[r2SCAN on HSE06 geometries] beta-gallia, (Ge_Ga + Mg_Ga) complex, charge +1, spin 1/2, on the Ga site with 4 O at a mean 1.84 Å and the Ga site with 6 O at a mean 2.00 Å, about C1 symmetry, nucleus: Ga with 4 O at 1.82 to 1.91 Å, 3.25 Å from the atom with the most spin (remark: the sign means little, as η is near 1): ⁶⁹Ga quadrupole coupling constant = 24.2 MHz
[r2SCAN] AlAs (space group F-43m) doped with 6.8×10²⁰ cm⁻³ Sn occupying 3.12% of the Al sublattice, periodic doping, neutral charge state, lattice vectors held at pristine r2SCAN values, -43m symmetry at the dopant (remark: not checked against measurements): mean radius R1 of the first coordination shell of Sn = 2.626 Å, distance of Sn from the ideal lattice position = 0.00 Å, average bond length of the replaced host atom before doping = 2.459 Å
[r2SCAN+rVV10] α-cristobalite SiO2(101) with a single-silanol density of 4.9 nm⁻², band of the O-H stretch of OH bonded to Si (the higher in wavenumber of 2 such; one mode per cell) at the reacting site after the step O-SiMe3* + Si2Cl6 → O-Si(SiCl3)Cl2* + SiMe3Cl (earlier: SiMe3(NMe2) binds at O-H and loses NMe2 as HNMe2; SiCl3 = trichlorosilyl), cell area 1.6 nm² (remark: not checked against measurements; the product may have lower forms): surface-normal component of the infrared intensity per cell = 46 km/mol
[HSE06 ΔSCF on r2SCAN geometries] amorphous InGaZnO4 (cooled at 270 K/ps), Ga atom (with a share of the trapped electrons; neighbours O at 1.84, 1.93 and 1.98 Å; nearest metal Zn at 2.71 Å; 1.69 Å from the defect) at an O vacancy holding one H (charge -1; as H on metal; the missing O was bonded to 1 In, 1 Ga and 2 Zn; nearest metals Ga at 1.7 Å, Zn at 1.9 Å, In at 2.1 Å, Zn at 2.2 Å and Zn at 3.4 Å) (remark: not checked against measurements; a learned potential made the glass; metals trap two of the electrons, and in HSE06 such forms are almost never as stable as charge +1; without the cell's charged background, about 0.2 eV higher per unit of positive charge): XPS chemical shift ΔEb of the Ga 2p level relative to its mean in the defect-free film = -0.57 eV
[r2SCAN+rVV10] La/Ta co-substituted Pca2₁ Hf0.5Zr0.5O2 (La on 6.25% of cation sites, Ta on 6.25% of cation sites), (001)-oriented film at -2% biaxial strain, single Hf14Zr14La2Ta2O64 special quasirandom structure, lowest unconstrained polarization-switching path found for 32 formula units (remark: not checked against measurements): ΔEsw (switching barrier) = 29.5 meV per formula unit
[RPBE//rev-vdW-DF2] reaction Pt(CH3)2(cod)(g) + 10 H2O(g) → Pt(s) + 10 CO(g) + 19 H2(g), cod: 1,5-cyclooctadiene (remark: this method missed its lab check, putting depositions too far uphill): electronic energy change of the reaction, ΔE = 15.93 eV, reaction free energy at 200 °C with each gas at 1 bar = 0.61 eV, reaction free energy at 300 °C with each gas at 1 bar = -1.75 eV, reaction free energy at 400 °C with each gas at 1 bar = -4.14 eV
[r2SCAN] H_i near the SiO2/4H-SiC(11-20) interface, 2.2 Å from interface 1 in a-SiO2, bonded to 1 O for q = +1 and to 1 O for q = -1 (remark: one site in one model; a metastable level in HSE06; the defect moves or rebonds away from this site; the H stays a proton, with its electrons on the stack's own atoms; its depth differs with its charge; the same calculation in HSE06 missed its lab check): position of the 0/-1 charge transition level relative to the valence-band maximum of 4H-SiC = 1.58 eV
[HSE06] indium(III) phosphide (InP), P_i defect, total spin moment of 0 μB in the +3 charge state and 1 μB in the +2 charge state (remark: one charge is never the lowest (negative U); one vibration describes it poorly; from an extrapolated curve; such barriers missed their lab check, and real ones can be far lower): classical barrier to electron trapping by the defect in charge state +3, from configuration-coordinate curves = 0.18 eV
[optB86b-vdW on r2SCAN geometries] tungsten semicarbide (W2C) [P-31m, trigonal], vacancy-mediated sodium diffusion, substitutional on the W site, paired with a W vacancy, chemical potentials limited by the elemental phases or spontaneous vacancy formation, competing compounds neglected (remark: the same calculation in r2SCAN missed its lab check; diffusion in real samples may be far faster): activation energy of diffusion with equilibrium vacancies, W-rich = 4.81 eV, activation energy of diffusion with equilibrium vacancies, C-rich = 4.73 eV
[r2SCAN] amorphous Ru50Ti50 with one added Pt atom, optimized from starting points in the largest free-volume pockets, avg. over sites (remark: not checked against measurements; a learned potential made the glass; the glass settled further at some sites): E_sol (ref. bulk Pt) = -1.00 eV
[LAK on r2SCAN geometries] amorphous oxide with a metal composition of In:Ga:Zn = 4:1:1, In atom (bonded to 5 O; to 6 O without the defect; 2.52 Å from the defect) at an O vacancy holding one H (charge +1; as H on metal; the missing O was bonded to 2 In, 1 Ga and 1 Zn; nearest metals Ga at 1.6 Å, Zn at 2.1 Å, In at 2.4 Å, In at 2.5 Å and Ga at 3.2 Å) (remark: such values missed their lab check, which had only other elements; a learned potential made the glass): C_Q(¹¹⁵In) = -133 MHz
[HSE06 on r2SCAN geometries] amorphous oxide with a metal composition of In:Ga:Zn = 1:4:1, O atom (bonded to 2 Ga and 1 Zn; 3.06 Å from the defect) at an O vacancy (charge +2; the missing O was bonded to 1 In, 1 Ga and 1 Zn; nearest metals Zn at 2.2 Å, In at 2.4 Å, Ga at 2.7 Å, Ga at 3.2 Å and Ga at 3.8 Å) (remark: such values missed their lab check; a learned potential made the glass): nuclear quadrupole coupling constant C_Q of ¹⁷O = 6.29 MHz
[harmonic transition-state theory on r2SCAN+rVV10//rev-vdW-DF2] reaction of adsorbed H2 with adsorbed Cl to give adsorbed HCl and adsorbed H on the Al-terminated (10-11) surface of Ni2Al3 (remark: the same calculation in rev-vdW-DF2 missed its lab check on barriers): log10 of the forward rate constant in s⁻¹ at 200 °C, per site at unit coverages = -5.1, log10 of the forward rate constant in s⁻¹ at 300 °C, per site at unit coverages = -2.6, log10 of the forward rate constant in s⁻¹ at 400 °C, per site at unit coverages = -0.8, log10 of the reverse rate constant in s⁻¹ at 300 °C, per site at unit coverages = 11.9
[r2SCAN+rVV10 on r2SCAN geometries] amorphous Si4O5N2 with one added Mg atom, for q = 0, averaged over cells with only the lowest-energy site of each counted (remark: not checked against measurements; a learned potential made the glass): E_sol (ref. bulk Mg) = -0.77 eV, solution energy relative to a free magnesium atom = -2.58 eV
[LAK ΔSCF on r2SCAN geometries] amorphous In-Ga mixed oxide with a molar In-to-Ga ratio of 1:2, Ga atom (with a share of the trapped electrons; neighbours O at 1.86, 1.91 and 2.28 Å; H at 1.79 Å; nearest metal Ga at 2.47 Å; 1.38 Å from the defect) at an O vacancy holding one H (charge -1; as H on metal; the missing O was bonded to 2 Ga; nearest metals Ga at 1.4 Å, Ga at 1.7 Å, Ga at 2.6 Å, In at 2.9 Å and In at 3.5 Å) (remark: not checked against measurements; a learned potential made the glass; metals trap two of the electrons, and in HSE06 such forms are almost never as stable as charge +1; without the cell's charged background, about 0.2 eV higher per unit of positive charge): XPS chemical shift ΔEb of the Ga 2p level relative to its mean in the defect-free film = -0.64 eV
[r2SCAN+rVV10] one O atom on freestanding h-BN monolayer with a 4-atom nanopore (one N and its 3 nearest neighbours missing) (remark: barely checked against measurements): E(host) + E(free atom) − E(host + atom) at the lowest-energy site = 5.32 eV
[HSE06 on r2SCAN geometries] amorphous oxide with a metal composition of In:Ga:Zn = 3:1:1, metal atom (of those within 4 Å) whose 1s level changes most at interstitial H (charge +1) (remark: such values missed their lab check; a learned potential made the glass; some sites include a lasting rearrangement of the glass): arithmetic mean of the unsigned ⁶⁷Zn quadrupole couplings C_Q (eQV_zz/h) at 6 such zinc sites = 34.4 MHz, lowest absolute value of C_Q(⁶⁷Zn) across 6 Zn-occupied sites = 17.1 MHz, maximum absolute nuclear quadrupole coupling constant C_Q of zinc-67 among 6 sites where that atom is zinc = 48.7 MHz, variability (1 SD) in the magnitude of the ⁶⁷Zn QCC (C_Q) across 6 Zn-occupied sites = 10.8 MHz
[optB88-vdW//rev-vdW-DF2] N2H4 adsorbate on Rh(111) precovered with ethylcyclopentadienyl at an areal density of 1.9 nm⁻², surface cell area 1.57 nm² (remark: the same calculation in rev-vdW-DF2 missed its lab check on clean surfaces; the clean surface's cell may differ in width): change in adsorption energy relative to the clean surface (positive = weaker binding) = 0.37 eV
[DD-PBE0 on HSE06 geometries] baddeleyite (zirconium oxide), Ta_Zr defect, charge 0, spin 1/2, about C1 symmetry, nucleus: O with 1 Ta at 2.15 Å and 3 Zr at 2.18 to 2.29 Å, 2.15 Å from the atom with the most spin: ¹⁷O Fermi contact term = 1.56 MHz, A_dip(¹⁷O) (A∥ = A_iso + 2A_dip) = -4.05 MHz, electric quadrupole interaction constant eQV_zz/h of O-17 = -1.18 MHz, Voronoi spin population of the atom = 0.042 electrons
[r2SCAN] monoclinic HfO2 [P21/c], Ti on Hf's site next to interstitial H, charge 0, C1 symmetry, local vibrational mode: the 2nd highest of 3, a bend or wag of H across its bond to O: harmonic isotopic shift on replacing ¹⁶O with ¹⁸O at a site 0.98 Å from the defect's H = -2.0 cm-1
[HSE06 ΔSCF on r2SCAN+rVV10 geometries] β-Si3N4(0001) surface with 6.0 OH and 6.0 NH groups per nm², C atom (bonded to 3 H and In; one of 3 alike) of intact adsorbed InMe3, θ = 0.67 nm⁻² (remark: its lab check passed, but had no case like this; the surface is metastable, as it has a lower form): BE(C 1s) relative to E_vac of the surface prior to adsorption (single-line experimental calibration) = 288.79 eV
[harmonic transition-state theory on rev-vdW-DF2] formation of HCO* and H* from HCHO* on the Mo(110) slab with EtCp preadsorbed at a surface density of 2.3 nm⁻², surface cell area 1.75 nm² (remark: this method missed its lab check on clean surfaces' barriers): log10 of the rate constant of the forward reaction in s⁻¹ at 200 °C = 7.1, log10 of the rate constant of the forward reaction in s⁻¹ at 300 °C = 8.2, log10 of the rate constant of the forward reaction in s⁻¹ at 400 °C = 9.0, log10 of the reverse rate constant in s⁻¹ at 300 °C, per site at unit coverages = 4.6
[r2SCAN+rVV10] polar o-phase (Pca21) Hf0.5Zr0.5O2 (111) layer between two grounded Rh (111) contacts, 6 cation planes thick, ordered alloy, fcc Rh strained to fit the film, abrupt single-domain model, polarization counted from cubic fluorite, with 1/2 O removed and 1/2 F added for each outermost cation at its top interface, polarized away from the top interface, at the interface that the polarization points away from (remark: not checked against measurements): z(outermost O) − z(outermost cations) in the film (z pointing outward) = 0.77 Å
[rev-vdW-DF2] cyclo[C(CH3)(SiCl2)CHCHCHCH] adsorbed on Si-terminated HfSi(210) (axes b < c < a) (remark: this method missed its lab check): formation energy referenced to gas-phase CH4, SiH4, HCl and H2 = 2.58 eV